First-principles data

| Compound | Space group | experiment | Theory | ΔH_f [eV per atom] |
|---|---|---|---|---|
| Ag2HgGeSe2S2 | C2 | - | HSE06 | -0.30 |
| scandium zirconium oxide (Sc4Zr3O12) | P-1, triclinic | - | r2SCAN | -3.78 |
| yttrium indium sulfide (Y3InS6) | Pnnm, orthorhombic | - | HSE06 | -1.90 |
| sodium silver oxide (NaAg3O2) | Ibam, orthorhombic | - | r2SCAN | -0.57 |
| Er3TlS | Pnma | - | r2SCAN | -1.12 |
| tetragonal BaMoO4 | - | formation enthalpy -373.8 kcal/mol (298 K) | r²SCANh | -2.74 |
| Li2MnCrO4 | C2/m | - | r2SCAN | -2.29 |
| zinc platinum oxide (ZnPt3O6) | Cmmm, orthorhombic | - | r²SCAN+U | -0.94 |